Simulation summary

Within HSE06 on r2SCAN geometries, an O atom (bonded to 4 In; 3.62 Å from the defect) at an O vacancy (charge 0; the missing O was bonded to 3 In and 1 Ga; nearest metals In at 1.9 Å, In at 2.0 Å, In at 2.5 Å, Ga at 2.5 Å and Ga at 2.9 Å) in amorphous InGaZnO₄ (remark: such values missed their lab check; a learned potential made the glass) is found to have a quadrupole coupling C_Q of ¹⁷O of -1.88 MHz.